DFT results

r2SCAN shifted to the HSE06 gap gives CuTiF6 (P-1) a RI (long-wavelength limit) of 1.56, an optical dielectric constant of 2.45, a refractive index at 589 nm of 1.58, a Δn(λ → ∞) of 0.050, a birefringence Δn at 589 nm of 0.052 and an Abbe coefficient of 52.

r2SCAN+rVV10 shifted to the HSE06 gap gives Tl2MgSnS4 (I-42m) a RI (long-wavelength limit) of 2.64, an optical dielectric constant of 6.95, a refractive index at 589 nm of 2.88, a Δn(λ → ∞) of 0.111, a birefringence Δn at 589 nm of 0.102 and a photon energy hν at the 1 per micron onset of direct absorption of 2.69 eV.

r2SCAN+rVV10 shifted to the HSE06 gap gives Ba8AsP3Cl4 (R-3m) a RI (long-wavelength limit) of 2.33, an optical dielectric constant of 5.44, a refractive index at 589 nm of 2.67, a Δn(λ → ∞) of 0.016, a birefringence Δn at 589 nm of 0.003 and a photon energy hν at the 1 per micron onset of direct absorption of 1.79 eV.

r2SCAN shifted to the HSE06 gap gives CaHf(SO4)3 (R3c) a RI (long-wavelength limit) of 1.56, an optical dielectric constant of 2.42, a refractive index at 589 nm of 1.57, a Δn(λ → ∞) of 0.001, a birefringence Δn at 589 nm of 0.001 and an Abbe coefficient of 60.

r2SCAN+U shifted to the HSE06 gap predicts that Co2F5 (Cc) has a RI (long-wavelength limit) of 1.72, an optical dielectric constant of 2.95, a refractive index at 589 nm of 2.13, a Δn(λ → ∞) of 0.194, a birefringence Δn at 589 nm of 0.666 and a photon energy hν at the 1 per micron onset of direct absorption of 2.08 eV.

r2SCAN+rVV10 shifted to the HSE06 gap gives Cu2FeGeTe4 (I-42m) a RI (long-wavelength limit) of 3.75, an optical dielectric constant of 14.1, a refractive index at 589 nm of 3.52, a Δn(λ → ∞) of 0.096, a birefringence Δn at 589 nm of 0.495 and a photon energy hν at the 1 per micron onset of direct absorption of 1.15 eV.

r2SCAN+rVV10 shifted to the HSE06 gap gives RbKSnSe3 (P-1) a RI (long-wavelength limit) of 2.15, an optical dielectric constant of 4.60, a refractive index at 589 nm of 2.30, a Δn(λ → ∞) of 0.111, a birefringence Δn at 589 nm of 0.122 and a photon energy hν at the 1 per micron onset of direct absorption of 2.69 eV.

r2SCAN+rVV10 shifted to the HSE06 gap gives C10H8CoN2O6V2 (P-1) a RI (long-wavelength limit) of 1.91, an optical dielectric constant of 3.65, a refractive index at 589 nm of 1.98, a Δn(λ → ∞) of 0.207, a birefringence Δn at 589 nm of 0.224 and an Abbe coefficient of 16.

r2SCAN shifted to the HSE06 gap + spin-orbit coupling gives RbK2BiSe3 (P2_13) a RI (long-wavelength limit) of 2.21, an optical dielectric constant of 4.89, a refractive index at 589 nm of 2.46, a photon energy hν at the 1 per micron onset of direct absorption of 2.64 eV, a calculated optical absorption onset relative to E_g of 0.02 eV and a photon energy hν at the 10 per micron onset of direct absorption of 2.69 eV.

r2SCAN+rVV10 shifted to the HSE06 gap gives C6H14Cl2N2O2Pt (Pc) a RI (long-wavelength limit) of 1.75, an optical dielectric constant of 3.07, a refractive index at 589 nm of 1.78, a Δn(λ → ∞) of 0.148, a birefringence Δn at 589 nm of 0.169 and an Abbe coefficient of 32.

r2SCAN shifted to the HSE06 gap gives BaPdWO6 (P312) a RI (long-wavelength limit) of 2.23, an optical dielectric constant of 4.96, a refractive index at 589 nm of 2.35, a Δn(λ → ∞) of 0.232, a birefringence Δn at 589 nm of 0.288 and an Abbe coefficient of 12.

r2SCAN+rVV10 shifted to the HSE06 gap gives BaLaSb2S6 (P2_1/c) a RI (long-wavelength limit) of 2.77, an optical dielectric constant of 7.65, a refractive index at 589 nm of 3.08, a Δn(λ → ∞) of 0.208, a birefringence Δn at 589 nm of 0.327 and a photon energy hν at the 1 per micron onset of direct absorption of 2.38 eV.